Simulation summary

cobalt disilicide (CoSi₂) (Fm3̄m, #225), freestanding 1.23-nm-thick (111)-oriented thin film, slab of 12 atomic layers cleaved to leave Si 0.77 Å above the underlying Co plane on each face, upper face carrying an ordered array of 8.2 H adatoms per nm² by DFT-r2SCAN (remark: not checked against measurements) => adsorption energy per H atom relative to ½ H₂ (negative = bound, no ZPE) -0.35 eV